chalcopyrite silver thiogallate, temperature: 300 by r²SCAN+rVV10 -> lattice thermal conductivity along [001] at 300 K obtained by solving the BTE with r2SCAN force constants 0.86 W m⁻¹ K⁻¹ [measured: thermal conductivity 1.4 W/(m K) (along c, 293 K)]
BaPtGe in P2$_{1}$3, no. 198 by DFT-r2SCAN -> ratio of the second-largest to the largest principal plasma energy 1, α$_{sol}$ (flat surface) 53 %, visible light transmission (VLT) at 10 nm film thickness 31 %, plasmonic FOM (−Re ε/Im ε) at 633 nm 0.00, 633 nm reflectivity 41 %, ΔR between polarizations at 633 nm 0 points
BaCdAsF in P4/nmm, no. 129 by r²SCAN+rVV10 -> D$_{calc}$ 6.21 g/cm3, energy above the lowest-energy combination of other phases -31 meV atom⁻¹, atomization energy per atom 3.99 eV per atom
B2 ScAl by DFT-r2SCAN -> ρ(300 K) for 8 nm × 8 nm wire (r2SCAN, SOC-corrected where applicable) 38.2 μΩ-cm, Drude momentum relaxation time of electrons at 300 K in r2SCAN, with any spin-orbit coupling correction included 25.0 fs, electron-phonon resistivity at 77 K in the Ziman approximation 1.93 μΩ-cm, ω$_{p}$ (r2SCAN + SOC correction, if any) 3.66 eV, (1/ρ)(dρ/dT) of the phonon-limited resistivity at 300 K in r2SCAN with any SOC correction 0.376 % per K, resistivity anisotropy ρ$_{max}$/ρ$_{min}$ (r2SCAN, with any spin-orbit correction) 1.00
MnGaAl in Amm2, no. 38 by DFT-r2SCAN -> largest local moment 2.38 Bohr magnetons, magnetization 0.00 T, magnitude of the spin polarization at the Fermi level 0.00 %, E(lowest non-FM order) − E(FM) -34 meV per magnetic atom
InSbS3 in Pnma by r²SCAN+rVV10 -> atomic volume 23.7 A^3/atom
Sc4RhAl3 in Im-3m, spin-orbit: if heavy by isotropic Eliashberg theory in r²SCAN -> T$_{c}$ (isotropic Migdal–Eliashberg) 0.0 K
ordered CaTe$_{0.8}$Se$_{0.2}$ in I$\bar{4}$m2, no. 119 by HSEsol -> electronic contribution to the dielectric constant 4.73, frequency of the softest optical mode at the Brillouin-zone center 23 cm^-1, ω$_{max}$(Γ) with LO–TO splitting 264 cm^-1
AgScSe$_{2}$ in P$\bar{3}$m1, no. 164 by AMSET without the carriers' screening of phonons (r²SCAN's bands fitted to HSE06's, with spin-orbit coupling) -> ratio of POP to total scattering rate for electrons in the pristine crystal at T = 300 K 99 %, best-to-worst-axis S²σ ratio at 300 K from AMSET, at the electron concentration that maximizes the best-axis S²σ 2.9, maximum n-type power factor along the best axis at 300 K (AMSET) 14.4 μW/(cm K²), electron conductivity σ$_{n}$ at 300 K (10¹⁹ electrons/cm³, AMSET) 43 S/cm, electron mobility at n = 10¹⁹ cm⁻³ and 300 K (AMSET) 27 cm² V⁻¹ s⁻¹
Ho$_{2}$V$_{2}$C$_{3}$ in C2/m, no. 12 by DFT-r2SCAN -> atomic volume 13.9 A^3/atom
SrVSe$_{3}$ in P2$_{1}$, no. 4 by DFT-r2SCAN -> net magnetic moment μ 0.20 μ_B/atom
MgB$_{4}$ (magnesium tetraboride) in Pnma, no. 62, temperature: 300, mass of: Mg, mass: 6.0 by Boltzmann equation in r²SCAN, with Mg's mass set to 6 -> Tr(κ$_{ph}$)/3 at T = 300 K from the phonon Boltzmann equation at the r2SCAN level, with one atomic species assigned a different mass 29.33 W m⁻¹ K⁻¹, r2SCAN Boltzmann-transport lattice thermal conductivity κ$_{l}$ along the best-conducting direction at 300 K after mass substitution on one element 37.00 W m⁻¹ K⁻¹, lowest directional κ$_{L}$ at 300 K (r2SCAN, phonon BTE, mass of one element altered) 24.77 W m⁻¹ K⁻¹, lattice thermal conductivity anisotropy κ$_{max}$/κ$_{min}$ at 300 K with one element's mass changed (BTE, r2SCAN) 1.49, direction-averaged κ$_{L}$ at 300 K without isotope scattering (r2SCAN phonon BTE, modified atomic mass for one element) 30.79 W m⁻¹ K⁻¹, r²SCAN BTE mode-averaged phonon linewidth normalized by frequency at 300 K with mass substitution on one element 0.98 %
BeGeAsP in Cc, no. 9, (100) slab by r²SCAN+rVV10 (remark: may be polar) -> surface energy 1.36 J m-2
CaAg$_{2}$O$_{4}$ in I4$_{1}$/a, no. 88, temperature: 300, mass of: Ca, mass: 200.6 by Boltzmann equation in r²SCAN+U, with Ca's mass set to 200.6 -> r2SCAN+U Boltzmann-transport lattice thermal conductivity κ$_{lat}$ at 300 K, averaged over x, y and z, with the mass of one element artificially changed 8.05 W m⁻¹ K⁻¹, κ$_{L}$ along the highest-κ$_{L}$ direction with one element's mass modified (BTE, r²SCAN+U, 300 K) 8.63 W m⁻¹ K⁻¹, smallest principal value of the lattice thermal conductivity tensor at 300 K from the Boltzmann transport equation with r²SCAN+U and a modified mass for one element 7.76 W m⁻¹ K⁻¹, r²SCAN+U Boltzmann-transport phonon thermal conductivity anisotropy factor (maximum/minimum) at 300 K with one element's atomic mass altered 1.11, average κ$_{L}$ without isotope scattering at 300 K (r2SCAN+U BTE, one element's mass changed) 8.18 W m⁻¹ K⁻¹, average frequency-normalised phonon broadening at 300 K from Boltzmann transport in r2SCAN+U with a modified mass for one element 1.06 %
Er$_{4}$Sb$_{3}$ in I$\bar{4}$3d, no. 220 by r²SCAN+rVV10, quasi-harmonic to first order -> r2SCAN thermal pressure coefficient at 300 K 2.71 MPa/K, average Grüneisen parameter at 300 K from dispersion-corrected r2SCAN 1.72, average linear thermal expansion coefficient at 300 K (dispersion-corrected r2SCAN) 11.9 ×10⁻⁶ K⁻¹
olivine-type Mg$_{2}$SiS$_{4}$, temperature: 300, mass of: Si, mass: 72.6 by Boltzmann equation in r²SCAN+rVV10, with Si's mass set to 72.6 -> Tr(κ$_{ph}$)/3 at T = 300 K from the phonon Boltzmann equation at the r2SCAN level, with one atomic species assigned a different mass 4.98 W m⁻¹ K⁻¹, r2SCAN Boltzmann-transport lattice thermal conductivity κ$_{l}$ along the best-conducting direction at 300 K after mass substitution on one element 6.62 W m⁻¹ K⁻¹, lowest directional κ$_{L}$ at 300 K (r2SCAN, phonon BTE, mass of one element altered) 3.50 W m⁻¹ K⁻¹, lattice thermal conductivity anisotropy κ$_{max}$/κ$_{min}$ at 300 K with one element's mass changed (BTE, r2SCAN) 1.89, direction-averaged κ$_{L}$ at 300 K without isotope scattering (r2SCAN phonon BTE, modified atomic mass for one element) 5.04 W m⁻¹ K⁻¹, r²SCAN BTE mode-averaged phonon linewidth normalized by frequency at 300 K with mass substitution on one element 1.59 %